Compound  Space group  Case  Theory  Remark  Result  experiment
SrBi2O4  C2/m  -3% biaxial strain in the (100) plane  GLLB-SC  -  theoretical band gap 4.9 eV  -
Ba2Sc2O5  P4/mmm  -  HSE  -  theoretical smallest direct gap 2.984 eV  -
YGeSi  Cmcm, no. 63  -  v2-sregTM  -  density of states N(E) averaged over approximately E_F ± 0.2 eV 0.416 states/eV per atom  -
CuNiO2  C2/c, no. 15  -  AM05  -  density of states N(E) averaged over approximately E_F ± 0.2 eV 0.407 states/eV per atom; near-E_F spin polarization 41.10 %; largest local magnetic moment (spin contribution) 0.664 Bohr magnetons  -
C18H12N6NiS4  P-1  at 3 GPa  HISS  -  theoretical band gap 2.2 eV  -
PtAlNi  P3m1, no. 156  -  r²SCAN  -  cell volume per atom 13 Å³ per atom  -
C7H8N4Te  P21  at 3 GPa  HSE06+D3  -  theoretical smallest direct gap 1.877 eV  -
CrPt4Zn  P4/mmm, no. 123  -  LDA  not the ground state; doubtful: it includes the strain energy of another functional's geometry  enthalpy of formation -0.3 eV/atom  -
Co2NiSi2  R3m  -  HSE12  -  theoretical band gap 0.0 eV  -
InScO3  R3m, no. 160  -  r²SCAN  -  cell volume per atom 13 Å³ per atom  -
Ag2CrGaO4  C2/m, no. 12  -  GGA-PBEsol  -  enthalpy of formation -1.4 eV/atom  -
Ti3SnO8  P2  -  GFN1-xTB (tight binding)  -  electron band mass 2.52 m₀  -
ilmenite CdSnO3  R-3  -  r²SCAN+D3(BJ)-ATM  -  theoretical band gap 1.8 eV  band gap = 3.07 eV (ilmenite)
C4H8N2O4  C2/m  -  LDA  doubtful  electron band mass 1.78 m₀  -
InAl3P2SbAs  Cm  +1% biaxial strain in the (100) plane  HSE  -  longest As–neighbour distance in the first coordination sphere 2.486 angstrom; strain perpendicular to the (100) plane -0.503 %  -
CO2 (carbon dioxide)  Pbcn, no. 60  biaxially strained by -2.25% in the (100) plane, cell otherwise fixed  r²SCAN0  -  theoretical smallest direct gap 9.504 eV  -